First-principles data

Crystal	Symmetry	Functional	Remark	Net magnetic moment [μB per atom]
TbPt2Al	No. 194	r2SCAN	4f moments left out	0.00
Zr2Ir3In2	R-3m	r2SCAN	-	0.00
Sr2MgPt7P3	I-4m2	r2SCAN	-	0.00
tetragonal zinc orthotitanate	-	r²SCANh	-	0.00